* gaseous BMe(NMe2)2, name: bis(dimethylamino)(methyl)borane: G0W0@ωB97X-D3(BJ)//ωB97X-D3(BJ) E_B of occupied level 1 (numbered from the HOMO, degenerate levels grouped) 8.0 eV, E_B of occupied level 2 (numbered from the HOMO, degenerate levels grouped) 9.5 eV, E_B of occupied level 3 (numbered from the HOMO, degenerate levels grouped) 11.5 eV, E_B of occupied level 4 (numbered from the HOMO, degenerate levels grouped) 12.4 eV, E_B of occupied level 5 (numbered from the HOMO, degenerate levels grouped) 12.8 eV, E_B of occupied level 6 (numbered from the HOMO, degenerate levels grouped) 13.2 eV
* zinc blende gallium(III) phosphide (space group F4̄3m), Pt dopant on a Ga site, charge +1, spin 1, about Cs symmetry, nucleus: Pt with 4 P at 2.31 to 2.34 Å, part of the defect and with the most spin: PBEsol on HSE06 geometries (remark: transition-metal guests' couplings missed their lab check; the ground state is unsure; much of the isotropic part may be the PAW potential's error; the orbital term is left out, and may be large) isotropic ¹⁹⁵Pt hyperfine coupling constant A_iso -244 MHz
* amorphous Ta2O5 with 4.7 OH per nm², Ta atom (in C12H29N3Ta; bonded to 3 N, and to 2 O of the surface) of the adsorbed product of the step O-H* + Ta(NtBu)(NEt2)3 → O-Ta(NtBu)(NEt2)2* + HNEt2, coverage 0.79 per nm²: r²SCAN ΔSCF on r²SCAN+rVV10 geometries (remark: its lab check passed, but had no case like this; one small patch, and a learned potential made the glass; the surface is metastable, as it has a lower form; the product may have lower forms; less sure for a transition metal in a compound) E_B(Ta 4f7/2) − E_B(substrate Ta 4f7/2) -2.74 eV, Ta 4f7/2 CLS in the initial-state approximation, relative to the substrate peak -2.78 eV, relaxation contribution to the Ta 4f7/2 chemical shift with respect to the substrate peak 0.04 eV
* amorphous 5:1:6 indium-gallium-zinc oxide, O atom (bonded to 1 Ga and 3 Zn; 3.11 Å from the defect) at interstitial H (charge +1; as a hydroxyl; nearest metals Ga at 2.4 Å, In at 2.6 Å, Zn at 2.9 Å, In at 3.1 Å and In at 3.2 Å): r²SCAN (remark: such values missed their lab check; a learned potential made the glass) ¹⁷O quadrupole coupling C_Q (eQV_zz/h) 1.88 MHz, η_Q 0.33
* alpha-AlF₃ (011̄2), 6-fold coordinated site, reaction Al* + 3 F* + 2 H2(g) → Al vacancy + AlH2F(g) + 2 HF(g) at a top Al atom (originally bonded to 6 F), 1.92 nm^2 surface supercell: rev-vdW-DF2//r²SCAN+rVV10 (remark: r2SCAN+rVV10 missed its lab check on which materials etch) ΔE_rxn per atom removed (overall reaction) 8.10 eV
* bare TiN(100) surface, ordered monolayer of the thiol C12H23F3S (R-SH → RS* + ½ H2, R = 12,12,12-trifluorododecyl), molecular coverage 3.2 nm⁻², 2 per periodic cell: rev-vdW-DF2 (remark: this kind of calculation missed its lab check; such tilts were far too large) average tail tilt angle from the surface normal 55 degrees
* the gas-phase ligand exchange Ru(CH3)2Cl2 + Al(CH3)3 → Ru(CH3)3Cl + Al(CH3)2Cl: transition-state theory with Eckart tunneling on PW6B95-D3(BJ)//ωB97X-D3(BJ) (remark: not checked against measurements; in ωB97M-V at 300 °C it's limited by collisions, so only an upper bound; needs a change of spin, so may be far slower; overstated, as the saddle lies below the reactants) decadic logarithm of the infinite-pressure rate coefficient in cm³ s⁻¹ molecule⁻¹ for the triplet route at 100 °C -9.5, decadic logarithm of the infinite-pressure rate coefficient in cm³ s⁻¹ molecule⁻¹ for the triplet route at 200 °C -9.5, decadic logarithm of the infinite-pressure rate coefficient in cm³ s⁻¹ molecule⁻¹ for the triplet route at 300 °C -9.5, decadic logarithm of the infinite-pressure rate coefficient in cm³ s⁻¹ molecule⁻¹ for the triplet route at 400 °C -9.8
* decomposition of N₂H₄* into NH₂NH* and H* over Rh(111) with MeCp preadsorbed at 1.9 × 10¹⁴ cm⁻², cell cross-section 1.57 nm^2: r²SCAN+rVV10//rev-vdW-DF2 (remark: the same calculation in rev-vdW-DF2 missed its lab check on clean surfaces' barriers; any barrier to entering the layer is left out; the slab's lower magnetic state isn't used) apparent activation energy relative to the gas-phase reactant -0.56 eV
* pristine Ir(111), band of the Zn-C stretch of CH2 bonded to C and Zn (one mode per cell) at the reacting site before the step ZnEt* → Zn* + Et* (earlier: ZnEt2 dissociates at its bond to Et), supercell cross-section 1.0 nm²: GGA-PBEsol (remark: such values missed their lab check in r2SCAN+rVV10) harm. freq. 510 cm⁻¹
* tungsten interstitial in amorphous GeS₂, averaged over the lowest-energy site in each cell: r²SCAN+rVV10 on r²SCAN geometries (remark: not checked against measurements; a learned potential made the glass; the guest binds to a flaw of the glass in some cells) ε(+2/0) − E_v 0.08 eV
* calcia (CaO) (space group Fm3̄m), [111] tensile deformation with full transverse and shear relaxation: r²SCAN (remark: past the first instability in r2SCAN) lateral strain in the [11̄0] direction at 35% elongation 0.1 %, lateral strain in the [11̄0] direction at 37.5% elongation 0.6 %, lateral strain in the [11̄0] direction at 40% elongation 1.1 %, lateral strain in the [11̄0] direction at 42.5% elongation 1.7 %, lateral strain in the [11̄0] direction at 45% elongation 2.3 %, lateral strain in the [11̄0] direction at 47.5% elongation 2.9 %
* SiO2 on Si(001) (model 3), Si atom (bonded to 2 O at 1.62 to 1.65 Å and 2 Si at 2.31 to 2.32 Å; bonded to the added O; 2.5 Å into the Si from the interface) at a regular Si-Si bond with added O (charge 0; 1.5 Å into the Si from the interface) in a stack: r²SCAN ΔSCF on HSE06 geometries (remark: atoms' shifts narrowly missed their lab check; one small model of the interface; the frozen core made Si's shifts 12% too large in test molecules) Si 2p binding energy shift with respect to the average in the interior of defect-free silicon 1.51 eV
* F-terminated m-HfO₂(1̄11) (18.3 F nm⁻²), reaction Hf* + 4 F* + 2 H2(g) → Hf vacancy + HfH2F2(g) + 2 HF(g) at a top Hf atom (originally bonded to 6 F; already out on the surface, 6.3 Å from its lattice site), reconstructed surface, 1.31 nm² cell: RPBE//r²SCAN+rVV10 (remark: r2SCAN+rVV10 missed its lab check on which materials etch; the surface has many rebuilt forms, and lower ones may exist; the surface is metastable, as it has a lower form) ΔE_rxn per atom removed (overall reaction) 5.07 eV
* amorphous In-Zn oxide (In:Zn = 1:3), O atom (bonded to 1 In and 3 Zn; 2.79 Å from the defect) at an O vacancy with one H 2.4 Å away (charge -1; as H on metal; the missing O was bonded to 1 In and 3 Zn; the metals nearest to the vacant site are In at 1.7 Å, Zn at 1.8 Å, Zn at 2.0 Å, Zn at 2.3 Å and In at 3.3 Å): r²SCAN (remark: not checked against measurements; a learned potential made the glass; it may ionize in a larger cell; metals trap two of the electrons, and in HSE06 such forms are almost never as stable as charge +1; without the cell's charged background, about 0.2 eV higher per unit of positive charge; with the core hole its sign may differ) initial-state O 1s core-level shift (CLS) from the mean O binding energy in the defect-free film -0.16 eV, change in the atom's initial-state O 1s binding energy on introducing the defect -0.09 eV
* a free-standing (100) film of 6 cation layers cut from polar orthorhombic (Pca21) ZrO2, polar axis c, with 1 × (3 O replaced by 2 N) on each face per 26 Å² cell: one-shot HSE06 on r²SCAN+rVV10 orbitals and geometries (remark: not checked against measurements; the k-mesh can miss a band edge) ionisation energy (mean of both faces) 7.46 eV, depth of the conduction band minimum below the vacuum level, averaged over both faces 3.30 eV
* c-elemental silicon, defect pair of an interstitial Ni atom and B at a substitutional site, charge 0, spin 1/2, about Cs symmetry, nucleus: Ni with 1 B at 2.10 Å and 7 Si at 2.44 to 2.77 Å, part of the defect and with the most spin: DD-PBE0 on HSE06 geometries (remark: another electronic state than HSE06's) net spin within the atom's Voronoi cell 0.169 electrons